DFT results

We ran r2SCAN molecular dynamics on one impact of a neutral 15 eV Ar atom on F/Si(100)-(2×1) (two F per dimer, one on each atom) (incident along the normal, on a line that passes 1.31 Å from Si 2.5 Å below the top and 0.63 Å from Si 3.9 Å below the top, slab at 0 K, depths below the host's highest atom, negative above it) (remark: one trajectory, not a mean) and found that its net potential-energy increase ΔE$_{p}$ after 265.6 fs is 6.53 eV and its net potential-energy increase ΔE$_{p}$ after 307.6 fs is 4.66 eV.

We ran r2SCAN molecular dynamics on one impact of a neutral 35 eV Ar atom on bare W(110) (incident along the normal, on a line that passes 0.87 Å from W at the top and 0.84 Å from W 2.1 Å below the top, slab at 0 K, depths below the host's highest atom, negative above it) (remark: one trajectory, not a mean) and found that its net potential-energy increase ΔE$_{p}$ after 1 fs is -0.03 eV, its net potential-energy increase ΔE$_{p}$ after 6 fs is 0.00 eV, its net potential-energy increase ΔE$_{p}$ after 11 fs is 0.21 eV, its net potential-energy increase ΔE$_{p}$ after 16 fs is 1.28 eV, its net potential-energy increase ΔE$_{p}$ after 21.3 fs is 8.01 eV and its net potential-energy increase ΔE$_{p}$ after 26.4 fs is 22.03 eV.

When one impact of a neutral 14.3 eV Xe atom on uncovered Pt(111) substrate (θ$_{i}$ = 45° from the normal, impact parameters b$_{1}$ = 0.92 Å and b$_{2}$ = 1.05 Å (both top-layer Pt), T$_{s}$ = 0 K, depth = 0 at the topmost host atom, negative above) is calculated with r2SCAN molecular dynamics (remark: one trajectory, not a mean), the net potential-energy increase ΔE$_{p}$ after 1.3 fs is -0.06 eV, the net potential-energy increase ΔE$_{p}$ after 16.5 fs is -0.10 eV, the net potential-energy increase ΔE$_{p}$ after 30.6 fs is -0.12 eV, the net potential-energy increase ΔE$_{p}$ after 44.8 fs is -0.04 eV, the net potential-energy increase ΔE$_{p}$ after 59 fs is 0.34 eV and the net potential-energy increase ΔE$_{p}$ after 73.6 fs is 2.04 eV.